Simulation summary

Formula  Symmetry  Case  Method  Result
LaFe  R-3m  Sc substituting for La, 1 in 14  HISS  DOS near E<sub>F</sub> (about ±0.4 eV) 0.647 states/eV per atom; spin polarisation near the Fermi level -13.18 %; net spin magnetic moment per cell 27.76 μB; highest spin magnetic moment among all atomic sites 2.825 μB
Ta<sub>6</sub>VMo<sub>5</sub>C<sub>2</sub>N<sub>6</sub>  Cm  closely spaced impurity pair  GGA-PBEsol  DOS near E<sub>F</sub> (about ±0.4 eV) 0.460 states/eV per atom
Zr<sub>6</sub>PtPd  Pm-3  Hf atom occupying a Zr lattice site, 1 in every 24 substituted  r2SCAN+SOC  DOS near E<sub>F</sub> (about ±0.4 eV) 1.051 states/eV per atom
ScZr<sub>2</sub>Au<sub>6</sub>  C2/m  neutral Sc on the Zr site, 27-atom simulation cell  r²SCAN  DOS near E<sub>F</sub> (about ±0.4 eV) 0.409 states/eV per atom
Ti3TaSn2  P-3m1  neutral Sn-on-Ta antisite, 54-atom cell  r2SCAN+D3(BJ)  DOS near E<sub>F</sub> (about ±0.4 eV) 0.758 states/eV per atom
CaRu<sub>2</sub>P<sub>2</sub>  I4/mmm  neutral C at an interstitial site, 25-atom simulation cell  HSE  DOS near E<sub>F</sub> (about ±0.4 eV) 0.258 states/eV per atom
Ba<sub>2</sub>NiP  R3m  neutral Ni on the P site, 28-atom simulation cell  GGA-PBEsol  DOS near E<sub>F</sub> (about ±0.4 eV) 0.682 states/eV per atom
ordered Zr<sub>0.5</sub>Ti<sub>0.5</sub>Te<sub>2</sub>  P2/m  Bi atom occupying a Zr lattice site, 1 in every 4 substituted  DFT-LDA  DOS near E<sub>F</sub> (about ±0.4 eV) 0.385 states/eV per atom